Computed values

Within r2SCAN+U, tetragonal LiGdMo2O8 (lithium gadolinium molybdate) in I-4, No. 82 (remark: the magnetic order is undecided) is found to have a magnetization M of 0.58 μB per atom.

tetragonal Zr3GeO8 in I-42m, No. 121 was studied in an optimally tuned hybrid (PBE-based, with a spin-orbit correction), where its min. direct gap minus Eg (optimally tuned hybrid DFT) equals 0.18 eV.

the (210) tetragonal Ta2CoB2 surface in P4/mbm, No. 127 was studied in r2SCAN, where its E_surf equals 3.35 J/m².

Within r2SCAN, Cu2BeGeS4 in I-4 is found to have a magnetization M of 0.00 μB per atom.